OH-terminated α-cristobalite SiO2(101) with 4.9 OH nm⁻² as single silanols, reaction O-Al(iBu)2* → O-AlH(iBu)* + Me2C=CH2 (β-hydride elimination; following O-H* + Al(iBu)3 → O-Al(iBu)2* + isobutane; the grafted Al is bonded to one O and one OH of the surface), simulation cell of area 1.63 nm²
functional: transition-state theory on RPBE//r2SCAN+rVV10
remark: not checked against measurements; a higher saddle may lie on the way
log₁₀(k/s⁻¹) for barrier crossing at 100 °C: -6.8
log₁₀(k/s⁻¹) for barrier crossing at 200 °C: -2.5
log₁₀(k/s⁻¹) for barrier crossing at 300 °C: 0.4
log₁₀(k/s⁻¹) for barrier crossing at 400 °C: 2.4

Ge(001)-(2×1) with no spectator adsorbates around the reaction site, reaction Si2H5* → SiH(SiH3)* + H* (decomposition of an adsorbed fragment; the group's H moves to a surface Ge atom that is bonded to its site, and its Si atom bonds to a surface Ge atom that is bonded to its site) at neighbouring atoms of two dimers in one row (Ge-Si2H5 and Ge-H), surface supercell of 2.56 nm²
functional: transition-state theory on HSE06-D3(BJ)//r2SCAN+rVV10
remark: r2SCAN+rVV10 missed its lab check on barriers; a state with two lone dangling bonds may have a lower, spin-polarized form
log k (base 10, s⁻¹) relative to the beginning of the reaction pathway, T = 300 °C: 7.1
log k (base 10, s⁻¹) relative to the beginning of the reaction pathway, T = 400 °C: 8.0
log k (base 10, s⁻¹) relative to the beginning of the reaction pathway, T = 500 °C: 8.7

Si0.5Ge0.5(100)(2×1) with two H per dimer (one on each atom), etch step (*Ge)(*Si)Ge(OH)2 + H2O(g) + H2O(g) → (*Si)Ge(OH)3 + *GeH + H2O(g) (H2O breaking the Ge-Ge back bond, with a second H2O as the proton's relay; once the site has reacted with 1 H2O), Ge site (starting bonds O 1.79, O 1.80, Si 2.40, Ge 2.44 Å) whose 2.44 Å bond is broken, cell area 1.22 nm²
functional: transition-state theory on r2SCAN+rVV10
remark: this method missed its lab check on barriers; one random arrangement of the alloy
log₁₀ of the surface reaction rate constant k (s⁻¹) from the adsorbed state at 25 °C: -22.4
log₁₀ of the surface reaction rate constant k (s⁻¹) from the adsorbed state at 250 °C: -7.9
log₁₀ of the surface reaction rate constant k (s⁻¹) from the adsorbed state at 600 °C: -0.2

(0001) face of β-Si3N4 bearing 6.0 NH2 and 6.0 NH per 100 Å², reaction N-Zr(NMe2)3* + N2H4 → N-Zr(NMe2)2(NHNH2)* + HNMe2 (co-reactant's ligand exchange; following N-H* + Zr(NMe2)4 → N-Zr(NMe2)3* + HNMe2; the grafted Zr is bonded to one NH and one NH2 of the surface), simulation cell of area 1.50 nm²
functional: transition-state theory on rev-vdW-DF2//r2SCAN+rVV10
remark: r2SCAN+rVV10 missed its lab check on barriers
log10 k for the surface reaction of the adsorbed reactant (k in s⁻¹, 100 °C): 1.1
log10 k for the surface reaction of the adsorbed reactant (k in s⁻¹, 200 °C): 3.6
log10 k for the surface reaction of the adsorbed reactant (k in s⁻¹, 300 °C): 5.3
log10 k for the surface reaction of the adsorbed reactant (k in s⁻¹, 400 °C): 6.4

Si(100)-(2×1), with one H on each dimer atom, reaction Si-H* + GaMe3 → Si-Me* + GaHMe2 (ligand's swap with surface hydrogen), 1.18 nm² cell
functional: transition-state theory on HSE06-D3(BJ)//r2SCAN+rVV10 with a ωB97M-V cluster correction
remark: not checked against measurements
log10 k for the surface reaction of the adsorbed reactant (k in s⁻¹, 300 °C): 0.3
log10 k for the surface reaction of the adsorbed reactant (k in s⁻¹, 400 °C): 1.9

hydroxylated monoclinic HfO2(-111), with 2.3 terminal OH and 2.3 bridging OH per nm², reaction W(CO)6 → W(CO)5* + CO (neutral ligand's displacement), 1.31 nm² cell
functional: transition-state theory on rev-vdW-DF2//r2SCAN+rVV10
remark: not checked against measurements; a more strongly bound state lies off this path; the barrier may be largely the molecule's release from another site
log10 k (s⁻¹) for barrier crossing from the adsorbed state, 100 °C: -5.1
log10 k (s⁻¹) for barrier crossing from the adsorbed state, 200 °C: -1.4
log10 k (s⁻¹) for barrier crossing from the adsorbed state, 300 °C: 1.1
log10 k (s⁻¹) for barrier crossing from the adsorbed state, 400 °C: 2.8

clean InAs(001)-(2×4)β2, reaction GaCl3(g) → GaCl2* + Cl* (dissociative adsorption; GaCl2 goes to the As atom and Cl to the In atom) at a threefold atom at the trench's edge and the dimer atom that it bears (bare In and bare As), surface supercell of 2.96 nm²
functional: transition-state theory on HSE06-D3(BJ)//r2SCAN+rVV10
remark: r2SCAN+rVV10 missed its lab check on barriers; a lower path may exist
log10 k (s⁻¹) for barrier crossing from the adsorbed state, 400 °C: 7.7
log10 k (s⁻¹) for barrier crossing from the adsorbed state, 550 °C: 8.6
log10 k (s⁻¹) for barrier crossing from the adsorbed state, 700 °C: 9.3